structurally rearranged OH-functionalized amorphous InGaZnO4 surface following OH-to-Cl ligand exchange at 6.9 nm⁻², 1.16 nm^2 surface supercell / HSE06//r2SCAN+rVV10 (remark: a rebuilt layer, which a real surface needn't reach; one patch of a glass that a learned potential made) / highest occupied level of the slab's upper half (relative to vacuum) -8.45 eV / lowest unoccupied level of the slab's upper half (relative to vacuum) -5.48 eV